DFT (r2SCAN) gives TaInMg2N4 (I-42m) a n (E ⊥ c) of 2.358 and a refractive index for light polarized along the c axis of 2.175.

DFT (r2SCAN) gives kesterite copper zinc silicon selenide a n (E ⊥ c) of 2.895 and a refractive index for light polarized along the c axis of 2.885.

DFT (r2SCAN) predicts that Be2Y2SiO7 (P-42_1m) has a n (E ⊥ c) of 1.853 and a refractive index for light polarized along the c axis of 1.816.

DFT (r2SCAN) gives Sc3AsO7 (C222_1) a refractive index na (E ∥ a) of 2.107, a refractive index for light polarized along the b axis of 2.117 and a refractive index for light polarized along the c axis of 2.110.

DFT (r2SCAN) gives Ti7ZrBa8O24 (I4mm) a n (E ⊥ c) of 2.354 and a refractive index for light polarized along the c axis of 2.238.

DFT (r2SCAN) gives Ti2CaSrN4 (P4mm) a n (E ⊥ c) of 2.763 and a refractive index for light polarized along the c axis of 2.610.

DFT (r2SCAN) gives SrCaSi2P4 (I-4) a n (E ⊥ c) of 2.989 and a refractive index for light polarized along the c axis of 2.808.

r2SCAN and r2SCAN+rVV10 gives NbCu2AgSe4 (P-42m) a n (E ⊥ c) of 2.614 and a refractive index for light polarized along the c axis of 2.469.

r2SCAN and r2SCAN+rVV10 predicts that Ag2CaSiTe4 (I-42m) has a n (E ⊥ c) of 2.731 and a refractive index for light polarized along the c axis of 2.736.

DFT (r2SCAN) predicts that AlSbSe3 (Cmc21) has a refractive index na (E ∥ a) of 3.154, a refractive index for light polarized along the b axis of 2.609 and a refractive index for light polarized along the c axis of 2.850.

r2SCAN and r2SCAN+rVV10 gives 6H-cadmium diiodide (P3m1) a n (E ⊥ c) of 2.257 and a refractive index for light polarized along the c axis of 2.078. Experiment gives CdI2 (phase not stated) a refractive index of 2.7 (at 600 nm).

DFT (r2SCAN) predicts that BaSrMgAsP (Cmc21) has a refractive index na (E ∥ a) of 2.752, a refractive index for light polarized along the b axis of 2.733 and a refractive index for light polarized along the c axis of 2.731.